Calculated properties

formula, case, theory, remark, segregation energy from the same sort of site in bulk NiAl (negative if bound) at the most stable site [eV]
"Σ3 (111) symmetric tilt grain boundary about the [1-10] axis in CsCl-type NiAl, with an interstitial F", solute coverage 1.76 atoms/nm², DFT (PBEsol), not checked against measurements, -1.50